Computed values

formula, case, functional, ¹⁷O A_iso [MHz], uniaxial hyperfine constant b of the oxygen-17 nucleus (A∥ = a + 2b) [MHz], e²qQ/h for ¹⁷O [MHz], EFG asymmetry parameter η, spin density integrated over the atom's Voronoi cell [electrons], spin-up minus spin-down s occupation in the atom's PAW sphere [electrons]
α-quartz silicon(IV) oxide, "C atom occupying an O lattice site, charge -1, spin 1/2, about C1 symmetry, nucleus: O with 2 Si at 1.59 to 1.65 Å, 2.82 Å from the atom with the most spin", HSE06, -15.6, -3.49, -5.04, 0.29, 0.023, 0.002